Computed values

With TASK on r2SCAN geometries, we obtain for heavily As-doped diamond (Fd-3m, doping concentration 2.8 × 10²¹ cm⁻³, 1.56% of C lattice sites) (periodic charge-neutral doping, pristine r2SCAN lattice constants, SOC not included) (remark: not checked against measurements) an electron–dopant scattering potential (rms matrix element × cell volume) for states 0.88 Å⁻¹ apart and 0.00 eV from the band edge of 38 eV Å³.

Calculations on MgZnO2 (Pmc21) with H on 1.56% of the O sites (6.6×10²⁰ cm⁻³) (ordered alloy, periodic array of neutral dopants, site beside 2 Mg and 2 Zn, at the undoped r2SCAN lattice, site symmetry m, no spin-orbit coupling) with r2SCAN meta-GGA (remark: not checked against measurements; another form is close in energy, and other methods may prefer it) yield an electron–dopant scattering potential (rms matrix element × cell volume) for states 0.56 Å⁻¹ apart and 0.78 eV from the band edge of 140 eV Å³.

With TASK on r2SCAN geometries, we obtain for bulk BP (F-43m) in which Si substitutes for 6.25% of the B (N_Si = 2.7×10²¹ cm⁻³) (periodic charge-neutral doping, pristine r2SCAN lattice constants, SOC not included) (remark: not checked against measurements) an electron–dopant scattering potential (rms matrix element × cell volume) for states 1.39 Å⁻¹ apart and 0.10 eV from the band edge of 33 eV Å³.

Calculations on Si$_3$Ge (P-4m2 phase) in which phosphorus substitutes for 1.04% of the silicon (3.8×10²⁰ P atoms per cubic centimeter) (ordered alloy, q = 0 dopants in a periodic supercell, 4 Si first neighbours, undoped-host r2SCAN lattice parameters, -42m site symmetry, scalar-relativistic) with TASK on r2SCAN geometries (remark: not checked against measurements; another form is close in energy, and other methods may prefer it) yield an electron–dopant scattering potential (rms matrix element × cell volume) for states 0.57 Å⁻¹ apart and 0.21 eV from the band edge of 29 eV Å³.